When bcc Mo Σ3 (112)[1-10] symmetric tilt grain boundary containing Rh solute (most stable site, one solute atom per 0.73 nm²) is calculated with r2SCAN, the distance from the Rh solute to the nearest Mo atom is 2.68 Å, the Rh solute charge from Bader analysis is -0.96 e and the Voronoi volume of the Rh solute is 15.9 Å3.